Simulation summary

Q: What does optB88-vdW give for the (010) face of beta-NaFeO2-type lithium gallium disulfide (11.8 Å thick)?
A: The EA is 3.77 eV.

Task: estimate the LDA result for a two-dimensional (2D) nanosheet of hexagonal MoSSe [P6₃mc, hexagonal] (1-layer) (remark: doubtful).
Answer: EA 3.84 eV

Q: What does r²SCAN give for the (100) face of orthorhombic Ga₅NP₃As [Imm2, orthorhombic] (5.6 Å thick)?
A: The EA is 4.92 eV.

Task: estimate the PBE0@PBE result for the (112̄0) face of trigonal AlGaB₂N₄ [P3m1, trigonal] (4.3 Å thick).
Answer: EA 2.72 eV

Task: estimate the HSEsol result for the (010) surface of Hg2ZnTe3 [Imm2] (20.6 Å film).
Answer: EA 4.49 eV

Task: estimate the LAK result for the (100) surface of B3NP2 [Imm2] (7.5 Å film).
Answer: EA 4.50 eV

Q: What does GGA-PBEsol give for the (100) face of orthorhombic InGaP₂ (indium gallium phosphide) [Pmn2₁, orthorhombic] (8.0 Å thick)?
A: The EA is 4.04 eV.

Q: What does GGA-PBE give for a two-dimensional (2D) nanosheet of orthorhombic WMoO₆ (tungsten molybdenum oxide) [Pmc2₁, orthorhombic] (2 layers thick) (remark: doubtful)?
A: The EA is 8.03 eV.

Q: What does HSE give for the (001) face of ε-iron monosilicide [P2₁3, cubic] (4.4 Å thick) (remark: doubtful)?
A: The EA is 4.01 eV.

Task: estimate the PBE+rVV10L result for a two-dimensional (2D) nanosheet of monoclinic BiSbS₃ [C2/m, monoclinic] (1-layer).
Answer: EA 4.89 eV

Task: estimate the HSE06@PBE result for the (0001) surface of hexagonal La2O3 [P-3m1] (6.0 Å film).
Answer: EA 1.31 eV
Experiment gives La2O3 (P-3m1) an electron affinity of 1.9 eV.

Task: estimate the GGA-PBEsol result for the (100) face of orthorhombic HfZrO₄ (hafnium zirconate) [Pmmn, orthorhombic] (7.1 Å thick).
Answer: EA 2.31 eV